Computed values

According to DFT (PBEsol), the neutral point defect V_Pb in H₄Pb₂CuO₄Cl₂ [P4mm] (simulation box of 26 atoms) has an avg. 1NN radial relaxation around the defect (+ outward, − inward) of 0.111 angstrom and a maximum host-atom displacement of 0.264 angstrom. At the DFT (PBEsol) level, the neutral point defect Ga_As in Ga₃PAsSb [P3m1] (simulation box of 24 atoms) shows an avg. 1NN radial relaxation around the defect (+ outward, − inward) of -0.039 angstrom and a maximum host-atom displacement of 0.047 angstrom. According to DFT (PBEsol), the neutral point defect V_Cu in intermetallic PtNiCuAl₂ [P3m1] (simulation box of 30 atoms) has an avg. 1NN radial relaxation around the defect (+ outward, − inward) of -0.049 angstrom and a maximum host-atom displacement of 0.135 angstrom. At the r2SCAN meta-GGA level, a neutral Nb vacancy (next to 2 Nb, 8 Si and 2 Ti) in Nb3Ti5Si8 [Cmmm] (32-atom cell) shows an avg. 1NN radial relaxation around the defect (+ outward, − inward) of -0.117 angstrom and a maximum host-atom displacement of 0.317 angstrom. According to DFT-LDA, the neutral point defect Hf_Si (site 2 of 2) in ZrHfSi₂O₈ [I4̄m2] (simulation box of 36 atoms) has an avg. 1NN radial relaxation around the defect (+ outward, − inward) of 0.198 angstrom and a maximum host-atom displacement of 0.582 angstrom. According to DFT (PBE), the neutral point defect V_N (next to 4 Al and 2 Sc) in ordered Sc₀.₂₅Al₀.₇₅N [Pm3̄m] (simulation box of 32 atoms) has an avg. 1NN radial relaxation around the defect (+ outward, − inward) of 0.015 angstrom and a maximum host-atom displacement of 0.182 angstrom. According to DFT (PBEsol), the neutral point defect Ti_Nb in NbTi₃CN₃ [R3m] (simulation box of 32 atoms) has an avg. 1NN radial relaxation around the defect (+ outward, − inward) of -0.037 angstrom and a maximum host-atom displacement of 0.040 angstrom. According to PBE+D3(BJ), the neutral point defect V_Te (next to 3 Nb) in WNbS₂Te₂ [P3m1] (simulation box of 24 atoms) has an avg. 1NN radial relaxation around the defect (+ outward, − inward) of 0.130 angstrom and a maximum host-atom displacement of 0.301 angstrom. At the r2SCAN meta-GGA level, the neutral point defect V_C (next to 3 Nb and 3 Zr) in Nb₃ZrC₂N₂ [P3m1] (simulation box of 32 atoms) shows an avg. 1NN radial relaxation around the defect (+ outward, − inward) of 0.044 angstrom and a maximum host-atom displacement of 0.059 angstrom. At the r2SCAN meta-GGA level, the neutral point defect V_Au in B2 AuMg [Pm3̄m] (simulation box of 32 atoms) shows an avg. 1NN radial relaxation around the defect (+ outward, − inward) of -0.026 angstrom and a maximum host-atom displacement of 0.026 angstrom. According to r2SCAN meta-GGA, a neutral O vacancy (next to 1 In and 2 Ta) in wolframite InTaO4 [P2/c] (24-atom cell) has an avg. 1NN radial relaxation around the defect (+ outward, − inward) of -0.137 angstrom and a maximum host-atom displacement of 0.678 angstrom. According to DFT (PBE), the neutral point defect V_N in MAX-phase AlTi₂N (simulation box of 32 atoms) has an avg. 1NN radial relaxation around the defect (+ outward, − inward) of 0.057 angstrom and a maximum host-atom displacement of 0.058 angstrom. According to r2SCAN meta-GGA, the neutral point defect V_Cl (site 1 of 2) in cesium rubidium nickel chloride CsRbNi₂Cl₆ [P6̄m2] (simulation box of 30 atoms) has an avg. 1NN radial relaxation around the defect (+ outward, − inward) of 0.070 angstrom and a maximum host-atom displacement of 0.155 angstrom. At the DFT (PBE) level, the neutral point defect Rh_Ru in intermetallic Ru₂RhNiAl₄ [R3̄m] (simulation box of 32 atoms) shows an avg. 1NN radial relaxation around the defect (+ outward, − inward) of 0.005 angstrom and a maximum host-atom displacement of 0.027 angstrom. According to DFT (PBE), the neutral point defect V_Rh in spinel zinc rhodium oxide (simulation box of 56 atoms) has an avg. 1NN radial relaxation around the defect (+ outward, − inward) of 0.180 angstrom and a maximum host-atom displacement of 0.199 angstrom. At the DFT (PBE) level, the neutral point defect V_Zn in zinc indium aluminum oxide ZnInAlO₄ [R3m] (simulation box of 49 atoms) shows an avg. 1NN radial relaxation around the defect (+ outward, − inward) of 0.137 angstrom and a maximum host-atom displacement of 0.158 angstrom.